Computed values

Formula & Space group & Method & Remark & Computed offset of the absorption onset above the band gap [eV] & Direct-transition absorption onset at α = 10 × 10⁴ cm⁻¹ [eV] & Direct contribution to the absorption coefficient at 589 nm [per μm] & Photovoltaic efficiency limit of a 0.5 μm film from direct optical transitions [%] \\
\hline
rhodium iodide RhI3 & C2/m & r2SCAN shifted to the HSE06 gap+SOC & - & 0.09 & 2.07 & 12 & 24.8 \\
Cs3Cd2GeBr9 & P-3m1 & r2SCAN+rVV10 shifted to the HSE06 gap & - & 1.27 & 3.04 & 0.00 & 2.7 \\
dysprosium silver selenide DyAgSe2 & I41md & r2SCAN shifted to the HSE06 gap & 4f levels left out & 1.17 & 3.13 & 0.00 & 4.9 \\
K3Y3MnS8 & R-3m & r2SCAN+rVV10 shifted to the HSE06 gap & - & 0.31 & 1.78 & 12 & 25.2 \\
rubidium gold arsenide Rb2AuAs & Cmcm & r2SCAN+rVV10 shifted to the HSE06 gap & - & 0.51 & 2.39 & 1.8 & 19.9 \\
C12H12Cl4N2Pd & P-1 & r2SCAN+rVV10 shifted to the HSE06 gap & - & 0.06 & 2.63 & 0.00 & 14.0 \\
lithium yttrium chromium oxide LiY2CrO6 & P21/c & r2SCAN+U shifted to the HSE06 gap & - & 0.10 & 2.32 & 0.00 & 18.2 \\
scandium niobium selenide ScNb3Se6 & P63/mcm & r2SCAN shifted to the HSE06 gap & - & 0.71 & 1.73 & 37 & 7.3 \\